First-principles data

| crystal | space group | system | functional | remark | result |
|---|---|---|---|---|---|
| beta-Ga2O3 | C2/m, #12 | beryllium–lithium defect pair (Be_Ga–Li_Ga), lowest-energy structure taken separately for each charge | DFT-r2SCAN | the supercell may bias an open shell's anisotropy; not checked against measurements | slope of defect formation energy vs. (001) biaxial tensile strain, charge state -2, Fermi level at VBM 6 meV/%; formation energy strain slope, uniaxial tension ∥ [100], q = -2, EF − E_VBM = 0 -22 meV/% |
| InGaZnO4 in the amorphous state | - | O atom (bonded to 3 In and 1 Zn; 3.11 Å from the defect) at an O vacancy holding one H (charge -1; as H on metal; the missing O was bonded to 1 In and 2 Ga; nearest metals Ga at 1.7 Å, Ga at 1.8 Å, In at 2.4 Å, Zn at 2.8 Å and Zn at 3.2 Å) | DFT-r2SCAN | such values missed their lab check; a learned potential made the glass; metals trap two of the electrons, and in HSE06 such forms are almost never as stable as charge +1 | C_Q(¹⁷O) -2.46 MHz; quadrupolar asymmetry parameter ηQ 0.77 |
| conversion of Si3H8* and I* to SiH3SiH2SiH2* and HI* on the Si-terminated (210) facet of HfSi (unit cell with b < c < a) | - | - | harmonic transition-state theory on r²SCAN+rVV10//rev-vdW-DF2 | the same calculation in rev-vdW-DF2 missed its lab check on barriers; an adsorbate has partly split | log10 of the forward reaction rate per site in s⁻¹ at unit coverages and 200 °C 0.4; log10 of the forward reaction rate per site in s⁻¹ at unit coverages and 300 °C 2.6; log10 of the forward reaction rate per site in s⁻¹ at unit coverages and 400 °C 4.2; log₁₀(k_−1/s⁻¹), reverse step, per site with θ = 1 for each reacting adsorbate, T = 300 °C 12.1 |
| wurtzite BeO | P63mc | B on Be's site, charge -3, atom: Be with 3 O at 1.62 to 1.70 Å, 1 B at 1.77 Å and 2 Be at 2.12 to 2.28 Å, 1.8 Å from the defect | HSE06 ΔSCF on r²SCAN geometries | such values missed their lab check, which had only other elements | Be 1s core-level shift relative to the perfect crystal -3.10 eV |